Computed values

crystal & symmetry & theory & result & observed \\
\hline
Co-Fe compound CoFe & R-3m, #166 & PBEsol+SOC & net spin moment 2.21 μ_B/atom & CoFe (Pm-3m): saturation moment per atom 2.5 μB (0 K) \\
Mo2BSi & P63/mmc & PBEsol+DMFT & maximum long-time d-shell magnetic moment in the paramagnetic phase 0.072 μ_B; instantaneous d-shell moment (maximum over sites) 1.698 μ_B; quasi-particle mass in units of the bare band mass 1.083 & - \\